Simulation summary

[DD-r²SCAN] monoclinic ZrO2 (space group P21/c), N on O's site, on the O site with 3 Zr neighbours at a mean 2.09 Å, net spin 0 μB at charge +3 and 1 μB at charge +2, in a metastable form at charge +3 (remark: one charge is never the lowest (negative U); a lower electronic state was found; such values missed their lab check): emission width at 0 K (electron capture at charge +3) = 0.64 eV